Ge/Ru(0001) surface alloy with 0.25 ML Ge in the top layer by DFT-PBEsol (remark: the added element's arrangement is assumed) => εd (surface-layer Ru, EF = 0) -1.43 eV
one layer of pseudomorphic Ru on Ta(110) by DFT-PBEsol (remark: the clean slab's structure differs between functionals; the added element's arrangement is assumed) => εd (surface-layer Ru, EF = 0) -1.21 eV